DFT results

| Crystal | Space group | System | Theory | Calculated widest gap in the density of states around EF [eV] | Calculated occupied-unoccupied gap [eV] |
|---|---|---|---|---|---|
| trigonal Mg2ZnO3 | P-3m1 | aluminum replacing zinc, 1 in 4 | LAK | 4.026 | 0.000 |